Within PBE, Li2ZnCdP2 in P-4m2 is found to have an elastic modulus C13 of 32.47 GPa, an elastic modulus C33 of 110.0 GPa and an elastic modulus C44 of 44.59 GPa.
Within WC, the (11-20) face of rhombohedral Ca2SeTe in R3m (film thickness 7.1 Å) is found to have an electron affinity χ of 2.6 eV.
A sheet of Al6TeS2Se3 was studied in HSE06+D3(BJ) (remark: doubtful: it includes the strain energy of another functional's geometry), where its alloy formation energy referenced to the corresponding Al2TeSe and Al2SSe sheets equals -10.91 meV/atom.
Within PBEsol, the (010) surface of Nb2GeS in Imm2 (3.5 Å film) is found to have a mean nearest-neighbour distance of 2.419 Å, a geometric slab thickness excluding atomic radii of 4.968 Å and a shortest interatomic contact of 2.381 Å.
The (100) surface of Mo3Ag2 in C2/m (20.4 Å film) was studied in LDA (remark: doubtful: it includes the strain energy of another functional's geometry), where its surface energy per unit area equals 2.7 J m⁻².
Within PBE+D3(BJ), an atomically thin sheet of monoclinic WMo3S8 in Pm (thickness of 2 layers) is found to have a mean nearest-neighbour distance of 2.401 Å, a separation of the outermost nuclei along the surface normal of 9.176 Å and an average interlayer distance d of 6.035 Å.
monoclinic Cd3ZnSeSTe2 in Cm was studied in PET-MAD-S 1.6 (machine-learned potential), where its transverse sound velocity vt of the polycrystalline aggregate equals 1.760 km s⁻¹ and its ΘD (elastic) equals 190.8 K.
The (010) face of monoclinic Ge2Sc2SeTe4 in Cm (film thickness 5.8 Å) was studied in WC, where its electron affinity χ equals 3.7 eV.